DFT results

We ran DFT-r2SCAN on tetragonal (P42/nmc) Hf0.5Zr0.5O2 with Ga on 9.38% of the cation sites and P on 9.38% of the cation sites (stress-free, one quasi-random Hf13Zr13Ga3P3O64 cell) (remark: the same calculation in r2SCAN+rVV10 missed its lab check; the tetragonal cell is distorted, and is tetragonal only on average) and found that its energy above the monoclinic phase is -9.4 meV per formula unit.

When orthorhombic antipolar ZrO2 (space group No. 61, Pbca) containing silver on 6.25% of its cation sites and charge-balancing oxygen vacancies on 4.69% of its O sites (stress-free, one quasi-random Zr30Ag2O61 cell) is calculated with DFT-PBEsol (remark: not checked against measurements), the energy above the monoclinic phase is 38.4 meV per formula unit.